Simulation summary

| Compound | Case | Theory | Remark | Optical effective mass of the holes [m_e] | Unscreened plasma energy [eV] |
|---|---|---|---|---|---|
| bulk AlSb (F-43m) in which Ge substitutes for 6.25% of the Sb (N_Ge = 1.1×10²¹ cm⁻³) | regular array of uncharged dopant atoms, r2SCAN+rVV10-optimized cell of the undoped host, spin-orbit effects omitted | HSE06 on r2SCAN geometries | this method missed its lab check | 0.432 | 1.85 |
| Si-doped GaP (F-43m, 7.7×10²⁰ cm⁻³, 3.12% of P sites substituted) | neutral dopants on a regular lattice, r2SCAN cell of the dopant-free crystal, SOC off | TASK on r2SCAN geometries | the same calculation in HSE06 missed its lab check | 0.440 | 1.55 |